{"formula": "monoclinic BaFe₂F₈", "sg": "C2", "case": "Cl_F (site 2 of 4), sublattice concentration 1/24", "xc": "DFT (r2SCAN)", "net spin magnetic moment per cell [μ_B]": 0.000, "maximum atom-resolved spin moment [μ_B]": 4.123}